When In2GaAsBi2 (Cm) is calculated with r2SCAN, the mean bond length between the Bi site and its 6 nearest neighbours is 3.121 Å. We ran r2SCAN on La6BiPSe4 (C2/m) and found that its mean bond length between the Bi site and its 6 nearest neighbours is 3.202 Å. We ran HSE06 on Ba2BiTaO6 (C2/m) and found that its mean bond length between the Bi site and its 6 nearest neighbours is 2.341 Å. When GaBi3SeTe5 (Pm) is calculated with r²SCAN+rVV10, the mean bond length between the Bi site and its 6 nearest neighbours is 3.094 Å. We ran r2SCAN on Sc6Bi2PS3 (C2/m) and found that its mean bond length between the Bi site and its 6 nearest neighbours is 2.908 Å. We ran PBEsol on Bi2GeTe4 (C2/m) and found that its mean bond length between the Bi site and its 6 nearest neighbours is 3.137 Å.